Calculated properties

formula; case; theory; remark; result
amorphous Al2O3 film surface with an areal OH density of 7.2/nm²; "reaction O-H* + HfCl4 → O-HfCl3* + HCl at a full inhibitor layer of butylphosphonic acid (bound by BuPO3H2 + OH* → PC4H10O3* + H2O; 5.4 per nm²), less one molecule per cell,, 1.11 nm² cell"; optB88-vdW//r2SCAN+rVV10; "not checked against measurements; from a constrained structure, not a true saddle; one patch of a glass that a learned potential made; the products lie above the transition state; the reference layer relaxed to a lower form; the slab has a lower form; the top may be a constrained point on the way into the layer"; "transition-state energy referenced to the reactants at infinite separation -0.45 eV; TS energy on the inhibited surface relative to that on the uninhibited surface, each at its best site 1.07 eV"
amorphous SiO2 with 4.1 OH per nm²; "reaction O-[C4H12NSi]* + HfCp(NMe2)3 → O-Hf(C5H5)(NMe2)2* + [C4H12NSi]NMe2 (HfCp(NMe2)3 = (cyclopentadienyl)tris(dimethylamido)hafnium) at a full inhibitor layer of bis(dimethylamino)dimethylsilane (bound by SiMe2(NMe2)2 + H* → SiC4H12N* + C2H7N; 2.1 per nm²), less one molecule per cell,, 1.45 nm² cell"; rev-vdW-DF2//r2SCAN+rVV10; "not checked against measurements; one patch of a glass that a learned potential made; the reference layer relaxed to a lower form; the slab has a lower form"; "transition-state energy referenced to the reactants at infinite separation 1.43 eV; surface reaction barrier starting from the adsorbed state 2.23 eV; adsorbed-product state energy with respect to the isolated reactants -0.08 eV; energy of the separated products relative to the separated reactants -0.37 eV"
bare Cu(111) slab; "reaction RuO4 → RuO3* + O* at a full inhibitor layer of benzotriazole (bound by benzotriazole → C6H4N3* + ½ H2; 4.7 per nm²), less one molecule per cell,, 1.48 nm² cell"; rev-vdW-DF2//r2SCAN+rVV10; "not checked against measurements; from a constrained structure, not a true saddle; its electronic state is in doubt; the inhibitors move aside, over an unknown barrier; the top may be a constrained point on the way into the layer"; "transition-state energy referenced to the reactants at infinite separation -0.24 eV; TS energy on the inhibited surface relative to that on the uninhibited surface, each at its best site 1.55 eV"
hydroxylated m-ZrO2(-111) with 4.5 bridging OH/nm²; "reaction MoCl5 → MoCl4* + Cl* at a full inhibitor layer of (dimethylamino)trimethylsilane (bound by SiMe3(NMe2) + H* → SiC3H9* + C2H7N; 3.0 per nm²), less one molecule per cell,, 1.33 nm² cell"; r2SCAN+rVV10; not checked against measurements; "transition-state energy referenced to the reactants at infinite separation -1.48 eV; surface reaction barrier starting from the adsorbed state 0.47 eV; TS energy on the inhibited surface relative to that on the uninhibited surface, each at its best site 1.45 eV"
amorphous Si36N22C28H54 (SiCN:H, [H] = 39 at.%); reaction Si-H + H2O → Si-OH + H2 of one molecule with one Si-H bond, at one 1.49 Å bond picked for a low transition state, with the attacked Si bonded to 1 H, 2 N and 1 C, and the leaving H to 1 Si; rev-vdW-DF2 on r2SCAN+rVV10 geometries; "barely checked against measurements; the glass is a bond-switching model; other bonds change too; probably about 0.2 eV too low, to judge by coupled cluster on molecules"; "energy of the transition state with respect to the separated reactants (free molecule and glass) 1.08 eV; ETS − E(lowest state of the molecule beside the bond) 1.48 eV"
wurtzite CoO(0001) with 5.7 bridging OH per nm² (a model of cobalt's native oxide); "reaction HfCl4 → HfCl3* + Cl* at a full inhibitor layer of acetylacetone (enol) (bound by Hacac + OH* → C5H7O2* + H2O; 2.8 per nm²), 1.40 nm² cell"; HSE06-D3(BJ)//r2SCAN+rVV10; "not checked against measurements; an unconfirmed saddle"; "transition-state energy referenced to the reactants at infinite separation -2.79 eV; TS energy on the inhibited surface relative to that on the uninhibited surface, each at its best site 0.18 eV"
amorphous HfO2 film surface with an areal OH density of 6.7/nm²; "reaction O-H* + HfCp(NMe2)3 → O-Hf(C5H5)(NMe2)2* + HNMe2 (HfCp(NMe2)3 = (cyclopentadienyl)tris(dimethylamido)hafnium) at a full inhibitor layer of ethanethiol (bound by EtSH + OH* → C2H5S* + H2O; 3.3 per nm²), 1.19 nm² cell"; r2SCAN+rVV10; "not checked against measurements; a surface atom is drawn up, over an unknown barrier; an unconfirmed saddle; one patch of a glass that a learned potential made"; "transition-state energy referenced to the reactants at infinite separation -0.10 eV; surface reaction barrier starting from the adsorbed state 0.79 eV; TS energy on the inhibited surface relative to that on the uninhibited surface, each at its best site 1.63 eV"
bare Ru(0001) slab; "reaction Ru(EtCp)2 → C14H17Ru* + H* (by C-H scission; Ru(EtCp)2 = bis(ethylcyclopentadienyl)ruthenium) at a full inhibitor layer of diethyl sulfide (bound by Et2S → C2H5S* + C2H5*; 2.5 per nm²), 1.57 nm² cell"; optB88-vdW//r2SCAN+rVV10; "not checked against measurements; an unconfirmed saddle; the inhibitors move aside, over an unknown barrier"; "transition-state energy referenced to the reactants at infinite separation 0.52 eV; surface reaction barrier starting from the adsorbed state 1.54 eV; TS energy on the inhibited surface relative to that on the uninhibited surface, each at its best site 2.19 eV"
amorphous TiO2 with 4.1 OH per nm², carrying the product of O-H* + MoF6 → O-MoF5* + HF (with that O pulled off the surface in the product's settled form); reaction MoOF5* + H2 → MoHOF4* + HF, 1.46 nm² cell; r2SCAN+rVV10; "not checked against measurements; one patch of a glass that a learned potential made; the precursor's own reaction is doubtful; the reference surface relaxed to a lower form; the surface rearranged as it relaxed"; "transition-state energy referenced to the reactants at infinite separation 1.49 eV; adsorbed-product state energy with respect to the isolated reactants 1.08 eV; energy of the separated products relative to the separated reactants 1.60 eV; overall reaction energy, separated reactants to separated products (annealed surface) 1.40 eV; byproduct desorption energy, E_des 0.52 eV"
OH/NH-terminated β-Si3N4(0001) (6.0 OH/nm², 6.0 NH/nm²); "etch step (*N)2SiF2 + HF(g) + NH3(g) → (*N)SiF3 + *NH + NH3(g) (HF breaking the Si-N back bond, with NH3 as the proton's relay; once the site has reacted with 1 HF; the site also has a dative bond to *NH2), 1.50 nm² cell"; HSE06-D3(BJ)//r2SCAN+rVV10; "r2SCAN+rVV10 missed its lab check on barriers; a higher saddle may lie on the way; a lower path may exist; the saddle covers only a later part of the step; the surface is metastable, as it has a lower form"; ΔE‡ measured from the separated reactants 0.07 eV
bare Mo(110) slab; reaction MoOF4 → MoF4* + O*, 1.12 nm² cell; rev-vdW-DF2//r2SCAN+rVV10; "r2SCAN+rVV10 missed its lab check on barriers; a higher saddle may lie on the way; a lower path may exist"; "transition-state energy referenced to the reactants at infinite separation -3.48 eV; max ΔE‡ from a minimum on the path 0.06 eV"
clean TiN(100) surface; "reaction [C4H9N]H* + Ru(EtCp)2 → [C4H9N]Ru(EtCp)* + EtCpH (Ru(EtCp)2 = bis(ethylcyclopentadienyl)ruthenium) at a full inhibitor layer of butylamine (bound by BuNH2 → C4H10N* + ½ H2; 5.6 per nm²), 1.78 nm² cell"; optB88-vdW//r2SCAN+rVV10; "not checked against measurements; a structure isn't fully relaxed; from a constrained structure, not a true saddle"; transition-state energy referenced to the reactants at infinite separation 6.88 eV